DFT results

## borophosphosilicate glass (Si28B6P4O75, B:P:Si = 3:2:14), reaction P-O + HBr → P-Br + H-O of one molecule with one P-O bond, at one 1.58 Å bond picked for a low transition state and for a low product, with the attacked P bonded to 4 O, and the leaving O to 1 P and 1 Si at an angle of 137° to the bond, with the molecule beside it, before it reacts
r2SCAN+rVV10 results
remark: the glass is a bond-switching model
Bader atomic charge Q of the attacked phosphorus centre: 3.78 e
Bader charge on the leaving O atom: -1.59 e
QTAIM charge of the molecule's Br atom: -0.32 e
partial charge (Bader) on the transferred H: 0.30 e